1. interstitial B at a Σ5 (210)[001] symmetric tilt grain boundary in Cu3Au-structured Al3Sc, one solute atom per 1.12 nm²: PBEsol (remark: not checked against measurements) ground-state-site segregation energy from an interstitial site in bulk Al3Sc (negative if energetically favourable) -0.97 eV
2. B interstitial at the coincidence-lattice interface between Al3Sc(111) and Ti-terminated TiN(111), one solute atom per 0.87 nm², matched at 1:4 surface cells, rotated by 0°, TiN strained by -3.4% and -3.4%: RPBE (remark: not checked against measurements; an idealized interface, with no sites tried inside the TiN) ground-state-site segregation energy from an interstitial site in bulk Al3Sc (negative if energetically favourable) -0.41 eV
3. interstitial B at the coincidence interface of Al3Sc(111) with N-terminated WC-type TaN(0001), most stable interstitial site, one solute atom per 0.87 nm², matched at 1:4 surface cells, rotated by 0°, TaN strained by -1.6% and -1.6%: r2SCAN (remark: not checked against measurements; an idealized interface, with no sites tried inside the TaN) ΔE for moving the solute from an interstitial site in bulk Al3Sc to the segregation site (negative = downhill) 0.14 eV